| Crystal | Space group | System | Method | Calculated gap between filled and empty levels [eV] |
|---|---|---|---|---|
| Ga₆AlAs₆Sb | R3m, #160 | neutral Ga antisite on the As site (site 1 of 6), 42-site supercell | r2SCAN meta-GGA | 0.000 |
| Po2Bi2Se | R-3m | Cl substituting for Se, 1 in 7 | rVV10 | 0.000 |
| Mg4Zn3O7 | Imm2 | Cl substituting for O (site 2 of 7), 14.3% Cl | BLYP | 0.000 |
| ZrPdSi | Pnma, #62 | Ni atom occupying a Si lattice site, substituted fraction x = 1/8 | HSE06 hybrid DFT | 0.000 |